First-principles data

amorphous Si42C10O64 cell representing H-free SiOC with 9 at.% C, one H2O molecule, closest guest–host pair H···O at 1.98 Å, in one cell's bottleneck centred 2.4 Å from the nearest atom of the glass without the guest / r²SCAN+rVV10 (remark: the glass is a bond-switching model; for the intact gas, which may also react with the glass; the gas only turns or shifts at the saddle; the top is approximate, as no saddle converged) / jump distance 0.1 angstrom / maximum displacement of any glass atom between the initial and final states of the hop 0.1 angstrom / energy barrier for that single jump from its higher-energy side at coarser settings 0.44 eV / single-jump Ea from the more stable side (coarser settings) 0.44 eV
vacancy on an O site in a stack of m-HfO2(001) with TaN(001) electrodes on both sides, 3-fold Hf-coordinated site in m-HfO2, 4.6 Å from the electrode's outermost plane at interface 2, 7.5×10¹³ cm⁻² / DFT (r2SCAN) (remark: one site in one model; unstable Bader basins) / number of electrons the electrode gains from the defect, from Bader analysis -0.01
β-Si3N4 [P63/m], interstitial Pt, charge -2, atom: Si with 4 N at 1.77 to 1.85 Å and 1 Pt at 2.47 Å, 2.5 Å from the defect / r²SCAN ΔSCF (remark: such values missed their lab check; the frozen core may make Si's shifts 10 to 20% too large) / Si 2p core-level shift relative to the perfect crystal -1.31 eV / initial-state component of the silicon 2p XPS chemical shift, referenced to the defect-free host -0.93 eV / final-state contribution to the Si 2p core-level shift relative to the perfect crystal -0.38 eV
wurtzite AlN co-doped with Ca (4.17% of cation sites) and Zr (4.17% of cation sites), single-domain, fully relaxed Al44Ca2Zr2N48 supercell, one special quasi-random structure / DFT (PBEsol) (remark: not checked against measurements) / piezoelectric tensor element e33 1.81 C/m² / piezoelectric tensor element e31 -0.66 C/m² / piezoelectric tensor element e15 -0.35 C/m² / e31,f -1.35 C/m²
Σ3(77-2)/(1 1 10)[1-10] asymmetric tilt boundary of body-centered cubic tantalum / DFT (r2SCAN) (remark: not checked against measurements) / Griffith work of fracture to the crystal's plain, relaxed surfaces 4.54 J m⁻² / bulk work of separation W_sep for the same planes as the GB 5.60 J m⁻²
an O dangling bond (backed by two Hf) with added H near the interface of amorphous HfO2 on monolayer WSe2, 1.4 Å into the amorphous HfO2 from interface 2 / r²SCAN+rVV10 (remark: one site in one model; a lower structure may be missing; not checked against measurements) / binding energy (positive if bound) relative to a free H atom (Fermi level at the VBM of monolayer WSe2) 3.54 eV / binding energy (positive if bound) relative to a free H atom (Fermi level at mid-gap of monolayer WSe2) 2.83 eV / binding energy (positive if bound) relative to a free H atom (Fermi level at the CBM of monolayer WSe2) 2.13 eV
gas-phase reaction BCl2(StBu) → BCl2 + StBu / PBE0-D3(BJ) / d_reactant(B-S), leaving ligand 1.774 angstrom / overall Wiberg-Mayer bond order between the leaving ligand and the rest of the complex 1.37 / relaxed bond force constant k_relaxed for the bond that dissociates 352 N/m / atoms-in-molecules (AIM) charge on the leaving ligand in the reactant -0.52 e / electronic dissociation energy to frozen fragments 440 kJ mol⁻¹
BBr3 adsorbed on Mo(111) / rev-vdW-DF2 (remark: some starts fell apart, so it may be short-lived) / d_min(Br–Mo), adsorbate Br to surface Mo 2.60 angstrom / d_min(B–Mo), adsorbate B to surface Mo 2.26 angstrom / max. Br-B bond length (adsorbate) 2.20 angstrom
clean (001) surface of C54-type TiSi2, HfCl4 adsorbed on a full inhibitor layer of butanal (bound by butanal → C4H7O* + H*; 3.8 per nm²), at a gas pressure of 10 Pa, in a 1.57 nm² simulation cell / transition-state theory on optB88-vdW//r²SCAN+rVV10 (remark: not checked against measurements; the inhibitors move aside, over an unknown barrier; the slab has a lower form; with estimated vibrations) / log10 of the equilibrium site occupancy (fraction of sites) by the intact molecule at 250 °C, neglecting reactions -0.1
H_i in amorphous InGaZnO4 generated with a cooling rate of 3 K/ps, charge +1, hydroxyl O bonded to Zn at 2.10 Å and In at 2.17 and 2.65 Å, next O at 2.02 Å from H / DFT (r2SCAN) (remark: a learned potential made the glass; this method's wavenumbers just missed their lab check) / harmonic vibrational frequency of the O-H stretch 3598 cm⁻¹ / r(O–H) 0.974 angstrom / Bader charge of the hydrogen atom 0.59 e
hydrogen–bromine neutral-atom pair in isolation, lowest-energy electronic solution found, classical scattering integral over the repulsive part of the pair potential, energy as ECM / scalar-relativistic LDA (remark: not checked against measurements) / diffusion cross-section Q⁽¹⁾ at E = 100 eV 0.914 Å² / diffusion cross-section Q⁽¹⁾ at E = 300 eV 0.403 Å² / diffusion cross-section Q⁽¹⁾ at E = 1000 eV 0.141 Å² / diffusion cross-section Q⁽¹⁾ at E = 3000 eV 0.0450 Å²
4H-SiC, lithium dopant on a carbon site, 4H structure, lithium relaxes away from the quasi-cubic carbon site to resemble an interstitial next to a vacancy, net charge -1, 1 × 10^20 defects/cm^3, ignoring scattering by free carriers, mean over all directions / PBEsol (partly with r²SCAN force constants) + T-matrix and Boltzmann transport (remark: the same calculation in r2SCAN missed its lab check on dopants that give free carriers; from a small supercell, whose images affect the defect strongly) / κ_lat at 300 K with the defects modeled as pure mass disorder 420 W m-1 K-1
Si [Fd-3m, no. 227], (111) cleavage through a layer of substitutional Sb on Si sites, Sb coverage 1.95 atoms nm⁻² or 1 per 4 primitive 1×1 cells, no net cell charge, cleavage through a 2.36 Å interlayer gap / DFT (r2SCAN) (remark: not checked against measurements; may depend on the slab's thickness; less certain, as the guest may lift the face's reconstruction) / E_seg per Sb atom (bulk → relaxed cleavage surface, negative values weaken cohesion) -1.97 eV / relative change in relaxed work of separation with respect to the pure crystal -20.3 % / relaxed cleavage energy (sum over both faces) 2.41 J m⁻²
amorphous In-Ga-Zn oxide (In:Ga:Zn = 5:1:3), Ga atom (bonded to 4 O at 1.82 to 1.90 Å), defect-free, quenched sample 2 / HSE06 on r²SCAN geometries (remark: such values missed their lab check; a learned potential made the glass) / ⁷¹Ga quadrupole coupling constant (C_Q) 17.3 MHz
atomic chlorine adsorbed as a layer on Si/Ti-terminated Ti5Si3(0001), periodic surface cell of 1.44 square nanometres / RPBE//rev-vdW-DF2 (remark: not checked against measurements; its magnetic state may differ from rev-vdW-DF2's; the program warned about an electronic state) / mean formation energy per adsorbate at 0.7 per nm², against Cl2(g) -3.15 eV / mean formation energy per adsorbate at 2.8 per nm², against Cl2(g) -2.81 eV / mean formation energy per adsorbate at 11.1 per nm², against Cl2(g) -1.42 eV
NH3 adsorbed on Ru(0001) precovered with 0.6 cymene per nm², 1.59 nm² cell, cymene: p-cymene / rev-vdW-DF2 / total net Bader charge summed over the adsorbate atoms 0.11 e / change in surface work function after adsorption -0.38 eV / harmonic ν_max of the adsorbate 3423 cm⁻¹
dissociation of MoOBr4* into MoBr4* and O* on Si-terminated hexagonal MoSi2(10-11) / rev-vdW-DF2 (remark: this method puts whole depositions too far uphill; the surface itself rearranges) / reaction energy for separately adsorbed reactants and products -0.62 eV
thermal ALD recipe for IrSi (pulse order: IrCl3, SiH2I2) on IrSi(011) with Si surface termination (b < a < c cell), doses: 10 Pa for 2 s then 100 Pa for 10 s, with 5 s purges / a mean-field microkinetic model on rev-vdW-DF2 (worse than guessing on published processes) (remark: this model missed its lab check; growth from the precursor alone may be false; some by-products' volatility is assumed; saturation is unsure, as dense layers rebuild the surface; rests on which adsorbates are assumed to crowd each other; by-products leave only because the model's crowding weakens their binding; a dose's limit may be the assumed depth at some temperatures; near this end, growth may be false, as a reactant would probably just condense) / lower bound of the atomic layer deposition temperature window, scanned over 50–400 °C 50 °C / top of the ALD temperature window over a 50 to 400 °C sweep 50 °C
dissociative ionization of gas-phase SiFI2 by electron impact to give SiI2⁺ + F + 2e⁻ / CCSD(T)//ωB97X-D3(BJ) (remark: not checked against measurements) / thermodynamic threshold energy at 0 K 13.36 eV
HF-induced splitting of ZrF3-OZr(OH)3 (ZrO2 model cluster) at its Zr–O bond with H3O⁺ as co-reactant under aqueous conditions, reactants plus 3 explicit H2O, preformed etchant complex conc. 1 M, incoming group attaches to the metal first / ωB97M-V/C-PCM//B3LYP-D4 (remark: this method missed its lab check; the metal has fewer neighbors than in many solids, so may react far more easily than its film; the metal may hold too few waters; ωB97M-V's barriers on metals are below measured ones; forms with a further bridge, which can be much lower, were left out) / ΔG‡(25 °C, largest rise from reactants or any earlier minimum) 66.4 kJ mol⁻¹ / log10 of the reaction rate per bond in 1/s from the Eyring equation at 25 °C with the preassociated etchant complex at 1 M 1.2
gas-phase reaction LaCp2(OiPr) → LaCp2 + OiPr / PBE0-D3(BJ) (remark: not checked against measurements) / BDE at 298 K 454.7 kJ mol⁻¹ / reaction entropy at 298 K and 1 bar 145 J/(mol K)
bare (111) face of copper, HfCl4 adsorbed on a full inhibitor layer of methanethiol (bound by MeSH → CH3S* + ½ H2; 6.1 per nm²), at a gas pressure of 10 Pa, in a 1.48 nm² simulation cell / transition-state theory on rev-vdW-DF2//r²SCAN+rVV10 (remark: not checked against measurements; the inhibitors move aside, over an unknown barrier; with estimated vibrations) / log10 of the equilibrium site occupancy (fraction of sites) by the intact molecule at 250 °C, neglecting reactions -6.4
amorphous Ga2O3, O atom (bonded to 3 Ga; 2.45 Å from the defect) at an O vacancy (charge 0; the missing O was bonded to 3 Ga; nearest metals Ga at 1.5 Å, Ga at 1.6 Å, Ga at 2.5 Å, Ga at 3.3 Å and Ga at 3.3 Å) / DFT (r2SCAN) (remark: not checked against measurements; a learned potential made the glass; with the core hole its sign may differ) / initial-state ΔBE(O 1s) vs. the O mean in the defect-free film 0.34 eV / initial-state ΔBE(O 1s) vs. the same atom without the defect 0.36 eV
[Cu(C4H4NO2)(H2O)] in water, linear, singlet, ligand bound by 1 amide N; ligand, in any protonation state: succinimidate / ωB97M-V/SMD//B3LYP-D4 with no outer waters / energy of the highest occupied molecular orbital -9.335 eV / LUMO energy (may be a diffuse state) 0.622 eV / solvation energy ΔE_solv in implicit solvent -112.6 kJ mol⁻¹ / dipole moment μ 6.34 D
tetragonal (P42/nmc) Hf0.5Zr0.5O2 with Ca on 3.12% of the cation sites and compensating vacancies on 1.56% of the O sites, clamped to the polar phase's (001) plane at -3% biaxial strain, in its own lowest orientation, one quasi-random Zr16Hf15CaO63 cell / r²SCAN+rVV10 / average Z*_Born(Ca) 2.55 e / average Z*_Born(Hf) 5.28 e / average Z*_Born(Zr) 5.40 e / average Z*_Born(O) -2.67 e
GeAsSe [Pnna], N on Se's site / DD-RSH-CAM (remark: this method missed its lab check) / highest thermodynamically stable charge state 1 e / lowest stable net charge -1 e
(001)-oriented Si0.25Ge0.75 (2×1 surface, H-capped apart from the active site), band of the antisymmetric Ge-H stretch of GeH3 bonded to Si (4 modes per cell) at the reacting site after the step Ge2H6(g) → GeH3* + GeH3* (at the two atoms of one dimer (bare Si and bare Si)), slab model with a cell area of 2.5 nm² / r²SCAN+rVV10 (remark: the product may have lower forms) / ν̃_harm of the band's lowest-wavenumber component 2133 cm⁻¹ / highest harmonic frequency in the band 2140 cm⁻¹
gas-phase dissociative electron attachment e⁻ + Ir(EtCp)(CO) → Ir(EtCp)⁻ + CO / ωB97M-V//ωB97X-D3(BJ) (remark: not checked against measurements; a ground state's spin is unsure) / thermodynamic threshold energy at 0 K 1.72 eV
low-density amorphous SiO2 network, one HCl molecule / rev-vdW-DF2 on r²SCAN+rVV10 geometries (remark: not checked against measurements; the glass is a bond-switching model) / solution energy at the most stable site (relative to the free gas, negative if bound, median of 5 cells) -0.37 eV
calcium–iridium neutral-atom pair in isolation, lowest state found, referenced to the free atoms / scalar-relativistic CCSD(T) (remark: not checked against measurements; lacks spin-orbit coupling, which matters here) / pair interaction energy at an interatomic distance of 1.6 Å 5.304 eV / pair interaction energy at an interatomic distance of 1.8 Å 0.580 eV / pair interaction energy at an interatomic distance of 2 Å -1.071 eV
amorphous Al2O3 with 7.2 OH per nm², dicarbonyl(methylcyclopentadienyl)(nitrosyl)molybdenum adsorbed on a full inhibitor layer of aniline (bound by aniline + OH* → C6H6N* + H2O; 4.5 per nm²), 1.11 nm² cell / rev-vdW-DF2//r²SCAN+rVV10 (remark: not checked against measurements; one patch of a glass that a learned potential made; the slab has a lower form) / adsorption energy for molecular (undissociated) adsorption, negative if favorable -0.53 eV
gaseous SiH2(OH2)⁺, doublet, cation of: aquadihydridosilicon / ωB97X-D3(BJ) / centre-to-ligand Si–H distance 1.477 angstrom / silicon–oxygen distance 1.849 angstrom / angle H-Si-H 118 ° / angle between the Si–H and Si–O bonds 98 °